Computed values

V2Al5Ge5 (Cmcm), (021) surface, ending in Ge over Al and Al by r2SCAN → work function 4.45 eV
(111) cubic ScPdPtGa surface (#216), outermost layer Sc, subsurface Pt by r2SCAN → work function 2.66 eV
(100) rock-salt gallium monotelluride surface, outermost layer GaTe, subsurface GaTe by r2SCAN → work function 4.69 eV
BaAuSn3 (I4mm), (001) surface, ending in half a plane of Ba over Au by r2SCAN → work function 1.68 eV
(10-11) trigonal BaPtAsO6 surface (#149), outermost layer 2 O, subsurface As by r2SCAN → work function 6.18 eV
(10-10) hexagonal WCo7 surface (#187), outermost layer 2 Co, subsurface 2 Co and WCo by r2SCAN → work function 4.63 eV
(021) orthorhombic W5Mo surface (#65), outermost layer half a plane of Mo, subsurface W by r2SCAN → work function 3.75 eV
(021) orthorhombic Y6RuRh5 surface (#65), outermost layer half a plane of Rh, subsurface Y, Rh, Y and Ru by r2SCAN → work function 3.18 eV